Be1 Te2 Zn1 [P-4m2, no. 115] was studied in r2SCAN+rVV10 and r2SCAN, where its most intense Raman peak equals 76 1/cm, its % of total integrated Raman intensity in the dominant peak equals 54, its Raman scattering efficiency S of the strongest mode equals 820 ×10⁻⁹ per cm per sr, its Raman efficiency (total) equals 1500 ×10⁻⁹ per cm per sr and its mean optical dielectric constant equals 7.36.
Bi1 La1 O8 V2 [I-4m2, no. 119] was studied in r2SCAN, where its most intense Raman peak equals 363 1/cm, its % of total integrated Raman intensity in the dominant peak equals 28, its Raman scattering efficiency S of the strongest mode equals 560 ×10⁻⁹ per cm per sr, its Raman efficiency (total) equals 2000 ×10⁻⁹ per cm per sr and its mean optical dielectric constant equals 4.59.
Mg1 S1 Se1 Zn1 [P3m1, no. 156] was studied in r2SCAN, where its most intense Raman peak equals 238 1/cm, its % of total integrated Raman intensity in the dominant peak equals 30, its Raman scattering efficiency S of the strongest mode equals 55 ×10⁻⁹ per cm per sr, its Raman efficiency (total) equals 190 ×10⁻⁹ per cm per sr and its mean optical dielectric constant equals 4.88.
Cl2 Cs2 H6 O6 Te1 [P21/c, no. 14] was studied in r2SCAN, where its most intense Raman peak equals 630 1/cm, its % of total integrated Raman intensity in the dominant peak equals 25, its Raman scattering efficiency S of the strongest mode equals 120 ×10⁻⁹ per cm per sr, its Raman efficiency (total) equals 480 ×10⁻⁹ per cm per sr and its mean optical dielectric constant equals 2.60.